Calculations on the gas-phase proton-transfer reaction Pt(CH3O)2F4 + CH3OH → Pt(CH3O)3F3 + HF with PW6B95-D3(BJ)//ωB97X-D3(BJ) (remark: the same calculation in ωB97M-V missed its lab check on activation energies; strong spin-orbit coupling is left out) yield an activation enthalpy at 298 K relative to the separated reactants on the triplet surface of 54.6 kJ/mol.
With r2SCAN+rVV10//rev-vdW-DF2, we obtain for *CHCHCCH(O)CH2CH2CC + *O → *CHCHCCH(O)CH2CHCC + *OH on Rh(100) (remark: not checked against measurements) a reaction energy with each species adsorbed separately of 0.48 eV.
Calculations on S at the coincidence-site interface formed by Ru(0001) and WC-structure TaN(0001) with Ta termination (1 solute per 1.01 nm², 16:13 surface unit cell match, twist angle 13.9°, TaN strain 2.2% and 2.2%) with PBEsol (remark: the same calculation in r2SCAN missed its lab check; an idealized interface, with no sites tried inside the TaN; the conductor would break within itself first) yield a Δ(2γ_int) per solute atom in the Rice-Wang model, solute on the TaN fracture surface (negative = embrittling) of -3.95 eV.
Calculations on Mn on Ga's site next to P on N's site in wurtzite GaN in P63mc (charge 0, spin 2, about C3v symmetry, nucleus: P with 1 Mn at 2.24 Å and 3 Ga at 2.24 Å, part of the defect, 2.24 Å from the atom with the most spin) with DD-PBE0 on HSE06 geometries (remark: the isotropic part lacks core polarization) yield an isotropic component of the phosphorus-31 hyperfine tensor of -57.7 MHz and an anisotropic part of the ³¹P hyperfine tensor, (A∥ − a_iso)/2 of -16.4 MHz.
Calculations on Si_W in a-W50Si20N30 (mean of the per-site values) with r²SCAN (remark: not checked against measurements; a learned potential made the glass; some hops differ from the host atom's; some hops don't start from their lowest state; only 2 sites gave a value; sites were chosen for an easy hop of the host's atom) yield an impurity–vacancy binding energy with a neighboring V_W (positive values mean attraction) of 0.22 eV and an activation energy of the vacancy hop relative to that of W itself (difference in barriers minus vacancy binding) of -1.10 eV.
Calculations on a freestanding (100)-oriented HfO2 thin film 6 cation layers thick, cut from the ferroelectric orthorhombic Pca2_1 phase (polar axis along c, 1×2 supercell, clean surfaces, 1 Ba substituting for Hf in the outermost cation layer, 1 O vacancy, both per 51 Å² supercell) with LDA on r2SCAN+rVV10 geometries (remark: not checked against measurements; the doped film is only metastable) yield an energy of solution per Ba ion, rock-salt BaO taken up, monoclinic HfO2 given off of -1.577 eV per Ba and a change in vacuum-level discontinuity on dopant incorporation (surface near the dopants minus remote surface) of -1.87 eV.
Calculations on the reaction CH3CH(CH3)OH* → CH3CH(CH2)OH* + H* on Mo(110) precovered with 1.7 PhEt per nm² (1.75 nm² cell, PhEt: ethylbenzene) with harmonic transition-state theory on optB88-vdW//rev-vdW-DF2 (remark: the same calculation in rev-vdW-DF2 missed its lab check on clean surfaces' barriers; the search may have missed a lower arrangement of the layer; any barrier to entering the layer is left out; may be too fast, as any rise to the separated fragments isn't counted) yield a log10(sr) at 300 °C, with sr the reactive sticking coefficient without blocking by the layer of -2.6.
With RPBE//r2SCAN+rVV10, we obtain for the etch step (*GeH)(*Si)2Si(OH) + HBr(g) → (*GeH)(*Si)SiBr(OH) + *SiH (HBr breaking the Si-Si back bond) on Si0.5Ge0.5(100), with OH on each dimer's Si and H on its Ge, on alternate sides of the row (at a site where one Si atom starts bonded to O at 1.66, Si at 2.35, Si at 2.37, Ge at 2.47 Å, 1.22 nm² cell) (remark: r2SCAN+rVV10 missed its lab check on barriers; a lower path may exist; one random arrangement of the alloy; other bonds change too) a reaction barrier with respect to the adsorbed reactant of 1.53 eV, a transition state energy with respect to the separated reactants of 1.45 eV and an Ea,rev of 1.40 eV.
Calculations on the heterogeneous reaction ZrF4(gas) + 2 Si2Cl6(gas) + 6 H2(gas) → ZrSi2(solid) + 2 SiF2(gas) + 12 HCl(gas) with r2SCAN+rVV10//rev-vdW-DF2 (remark: this method missed its lab check, putting depositions too far uphill) yield a ΔE_elec of reaction of 12.31 eV, a reaction Gibbs energy at 200 °C with all gaseous species at partial pressures of 1 bar of 8.49 eV, a reaction Gibbs energy at 300 °C with all gaseous species at partial pressures of 1 bar of 7.72 eV and a reaction Gibbs energy at 400 °C with all gaseous species at partial pressures of 1 bar of 6.96 eV.
With r2SCAN+rVV10//rev-vdW-DF2, we obtain for the reaction Hf(NH2)Cl* + H* → Hf(NH2)* + HCl* on Hf/N-terminated HfN(100) (remark: the same calculation in rev-vdW-DF2 missed its lab check; the saddle is only one stage's, and another may be higher; freeing the products takes more than this barrier; DFT didn't follow the whole path; a reactant or product has no intact minimum) a barrier height from the separately adsorbed reactants of 4.07 eV.
With r2SCAN-D4//ωB97X-D3(BJ), we obtain for the gas-phase dissociative electron attachment e⁻ + LaCl2(OSiMe3) → LaCl2⁻ + OSiMe3 (remark: not checked against measurements) a 0 K thermochemical threshold energy of 4.32 eV.
With HSE06, we obtain for the (La_Hf + V_O) complex in HfO2 in Pca2_1 (charge 0, spin 1/2, on the O site with 3 Hf at a mean 2.10 Å, about C1 symmetry, nucleus: O with 4 Hf at 2.09 to 2.32 Å, 2.2 Å from the atom with the most spin) (remark: the electron may be partly the host's own) a p-orbital spin population in the atom's PAW sphere of 0.022 electrons.
With rev-vdW-DF2, we obtain for AlCl3 adsorbed on Al/Rh-terminated RhAl(110) precovered with 15.8 Rh per nm² (1.01 nm² cell) (remark: an adsorbed state may be short-lived) a q_Bader(ads) of 0.22 e, a work function shift upon adsorption of 0.07 eV and a highest harmonic vibrational frequency of the adsorbate of 451 1/cm.
With ωB97M-V/SMD//B3LYP-D4, we obtain for the first transition state in the aqueous cleavage of the In-O bond of In(OH)2(H2O)-OZn(OH)(H2O)2 (a cluster model of an oxide of In, Ga, Zn or Sn, such as IGZO or ITO) by HF (3 further explicit waters, etchant at 1 mol/L, a path on which the metal first binds the new group; at this point: In-F forms) a forming-bond In–F Wiberg index of 0.12.
With rev-vdW-DF2//r2SCAN+rVV10, we obtain for the reaction SiH3* + H* → SiH4(g) (recombinative desorption) at an adatom and the nearest rest atom (N-SiH3 and In-H) on otherwise H-covered InN(0001)-2×2 with N adatoms (1.30 nm² cell) (remark: not checked against measurements; the reference surface relaxed to a lower form) an energy of reaction to the adsorbed products (desorption not included) of 2.52 eV.
With r2SCAN+rVV10, we obtain for SiMe3(NMe2) adsorbed on bare tetragonal SrTiO3(001), SrO-ended (0.83 intact molecules per nm²) (remark: the real surface's reconstruction is left out) a total Bader charge summed over the adsorbate atoms, net of nuclear charge of -0.06 e and an E_vac(after adsorption) − E_vac(before adsorption) of -0.15 eV.
Calculations on wurtzite Zn0.67Mg0.33O with Sr on 4.17% of the cation sites (stress-free, one quasi-random Zn30Mg16Sr2O48 cell, uniform polarization reversal through the layered hexagonal structure) with LDA (remark: the same calculation in r2SCAN+rVV10 missed its lab check; real films switch at far lower fields) yield an intrinsic coercive field from the maximum slope of the switching path, forward of 11.9 MV/cm and a backward intrinsic coercive field (maximum-slope estimate from the switching path) of 12.6 MV/cm.
Calculations on a Hf atom (bonded to 4 Cl, and to 3 Pd of the surface) of intact adsorbed HfCl4 on clean (111) surface of palladium (adsorbate coverage of 0.95 per nm²) with r2SCAN ΔSCF on r2SCAN+rVV10 geometries (remark: not checked against measurements; less sure for a transition metal in a compound) yield a work-function-corrected Hf 4f7/2 binding energy shift vs. Hf with 4 bonded Cl neighbours in HfCl4 vapour (Φ of the adsorbate-free surface added) of -3.25 eV, an initial-state Hf 4f7/2 binding energy shift (vs. Hf bound to 4 Cl in gaseous HfCl4, work function of the adsorbate-free surface added) of -0.40 eV and a final-state (FS) term of the Hf 4f7/2 CLS (ref. Hf bound to 4 Cl in HfCl4 gas, adsorbate-free surface WF added) of -2.85 eV.
With r2SCAN+rVV10, we obtain for the reaction Mg-O + NH3 → Mg-NH2 + H-O of one molecule with one Mg-O bond in CaMgSi2O6 in non-crystalline form (typical-bond average, N = 3) (remark: this method missed its lab check on reaction energies; a learned potential made the glass; the search is unsure in glasses with a metal; many such bonds gave no path; at some sites the attacked bond doesn't fully break; at some sites the product is barely a minimum) an E(product) − E(empty glass) − E(free molecule) of 1.57 eV.
Calculations on the (Si_C + F_i) complex in 4H-SiC (4H polytype, charge 0, spin 1/2, on the hexagonal site of C, about Cs symmetry, nucleus: Si with 3 C at 1.84 to 1.86 Å and 1 Si at 2.24 Å, 2.24 Å from the atom with the most spin) with DD-PBE0 on HSE06 geometries (remark: this charge is never the stable one) yield an atomic spin population (Voronoi partitioning) of 0.211 electrons.
With RPBE//rev-vdW-DF2, we obtain for HI* → H* + I* on Si-terminated NiSi2(111) with 6.9 I/nm² preadsorbed (A = 1.15 nm²) (remark: any barrier to entering the layer is left out) a transition-state energy relative to the gas-phase reactant of 0.96 eV.
With HSE06, we obtain for the (C_O + Si_Zr) complex in monoclinic ZrO2 in P2_1/c (charge +1, spin 1/2, on the O site with 4 Zr at a mean 2.21 Å, about C1 symmetry, nucleus: Zr with 7 O at 2.02 to 2.31 Å, 3.21 Å from the atom with the most spin) (remark: this charge is never the stable one; the isotropic part is numerically unsure by about 3 MHz; the isotropic part lacks core polarization) an isotropic ⁹¹Zr HFCC of -9.55 MHz.
With r²SCAN, we obtain for interstitial C at the coincidence interface of C54 TiSi2(001) with N-terminated TiN(111) (one solute atom per 1.38 nm², matched at 7:19 surface cells, rotated by 4.2°, TiN strained by -3.1% and -3.6%, with a the shortest axis and c the longest) (remark: not checked against measurements; an idealized interface, with no sites tried inside the TiN) a most negative segregation energy from an interstitial site in bulk TiSi2 (negative if segregation is favoured) of -1.89 eV.
Calculations on CH3NC(CH2)N* on Al/Cu-terminated θ-CuAl2(101) with optB88-vdW//rev-vdW-DF2 (remark: the same calculation in rev-vdW-DF2 missed its lab check) yield an E_f [CH4(g)/NH3(g)/H2(g) reference] of 2.42 eV.